{"formula": "amorphous In-Ga mixed oxide with a molar In-to-Ga ratio of 1:1", "case": "O atom (neighbours Ga at 1.84 Å (which has 4 O), In at 2.09 Å (4 O), In at 2.15 Å (6 O); 3.58 Å from the defect) at an O vacancy holding one H (charge -1; as H on metal; the missing O was bonded to 4 In; nearest metals In at 2.0 Å, In at 2.1 Å, In at 2.3 Å, In at 2.4 Å and In at 3.8 Å)", "xc": "r²SCAN", "remark": "such values missed their lab check; a learned potential made the glass; it may ionize in a larger cell; metals trap two of the electrons, and in HSE06 such forms are almost never as stable as charge +1", "C_Q (e²qQ/h) of ¹⁷O [MHz]": 4.18, "η_Q": 0.41}
{"formula": "Fd-3m diamond doped to a level of 1.4×10²¹/cm³ by replacing 0.781% of its C with Sb", "case": "neutral dopants arranged periodically, fixed undoped r2SCAN cell, without spin-orbit interaction", "xc": "HSE06 on r2SCAN geometries", "remark": "not checked against measurements", "change in VBM energy due to doping, with the host atom cores as reference [eV]": 0.070, "Bloch character retained by the valence band edge [%]": 93, "Sb character at the top of the valence band [%]": 4.7, "E_C(doped) − E_C(undoped) with the host cores aligned [eV]": -0.158, "unfolded spectral weight of the conduction band minimum [%]": 96, "Sb character of the CBM [%]": 8.3}